DFT results

ordered Hf0.5Zr0.5S2 (P2/m, monoclinic), 2D slab, 1 layer thick; PBE+D3(BJ) (remark: doubtful); electron effective mass m* 0.40 m0